Simulation summary

Compound & Space group & Case & Functional & Remark & Result \\
\hline
monoclinic HfO2 & P21/c & interstitial F, net spin 1 μB at charge 0 and 0 μB at charge -1, in a metastable form at charge 0 & r²SCAN & - & mass-weighted displacement ΔQ between the charge states (0/-1) 3.23 amu^½ Å; largest displacement of an atom between the charge states (0/-1) 0.24 Å \\
[Ni(H2O)6]²⁺(aq) + CH4N2O(aq) ⇌ [Ni(CH4N2O)(H2O)5]²⁺(aq) + H2O & - & ligand, in any protonation state: urea & r²SCAN-D4/SMD//B3LYP-D4 with 12 explicit outer waters & the same calculation in ωB97M-V/SMD missed its lab check; the method's mean absolute error on like measurements is 1.9 log units; a structure keeps a stray imaginary mode & log10 of the binding constant at 25 °C 1.0 \\
NiSi & Pnma & free-standing 0.77 nm thick (100) film, 12 atomic layers, both faces Si-terminated and cut 0.87 Å above the next Ni layer, with 5.4 Cl atoms/nm² adsorbed in an ordered layer on the top face, 300 K, current along [010], by projection on atomic spheres & r²SCAN & - & share of the ballistic conductance (layer 12 from the top, Si) 4.3 % \\
HCOO/Ni(111) & - & 0.85 nm² of surface per periodic cell & rev-vdW-DF2 & not checked against measurements & mean formation energy per adsorbate (8.3 per nm², against H2O(g), CH4(g) and H2(g)) 1.39 eV; mean formation energy per adsorbate (9.4 per nm², against H2O(g), CH4(g) and H2(g)) 1.59 eV \\
Rh(111) (clean surface) & - & O atom (bonded to Ru) of intact adsorbed RuO4, adsorption density 1.01 nm⁻² & RPBE ΔSCF on r²SCAN+rVV10 geometries & its lab check passed, but had no case like this; partly dissociated, with a bond stretched by over 18%; at best metastable, as a reacted form is lower & core-level O 1s binding energy (from the Fermi level, calibrated to one measured line) 529.56 eV \\
CH3* → CH2* + H* on Mo(321) & - & - & rev-vdW-DF2 & - & C-H distance in the transition state (breaking bond) 1.53 Å; magnitude of the transition state's imaginary frequency (rigid slab) 971 cm-1; net Bader charge on the adsorbate in the transition state -0.81 e; zero-point correction to the forward barrier -0.15 eV \\
amorphous SiO2 at 4.1 OH per nm² with surface O-WF5* formed via O-H* + WF6 → O-WF5* + HF & - & H2 adsorbed, cell footprint 1.45 nm² & transition-state theory on r²SCAN+rVV10 & not checked against measurements; one patch of a glass that a learned potential made; the reference surface relaxed to a lower form; the slab has a lower form & log10 of the prefactor of molecular desorption in s⁻¹ (250 °C) 12.5; log10 of the rate constant of molecular desorption in s⁻¹ (250 °C) 12.9; log10 of the rate constant of molecular desorption in s⁻¹ (350 °C) 12.8; log10 of the rate constant of molecular desorption in s⁻¹ (450 °C) 12.8 \\
Al on Zn's site with added H near the interface of amorphous Al2O3 on amorphous InGaZn4O7 & - & 2.3 Å into the amorphous InGaZn4O7 from interface 1 & r²SCAN & one site in one model; this method missed its lab check & O-H bond length (charge state +2) 0.967 Å; harmonic O-H stretch wavenumber (charge state +2) 3719 cm-1; anharmonic O-H stretch wavenumber (charge state +2) 3539 cm-1; harmonic O-D stretch wavenumber (charge state +2) 2708 cm-1; anharmonic O-D stretch wavenumber (charge state +2) 2612 cm-1 \\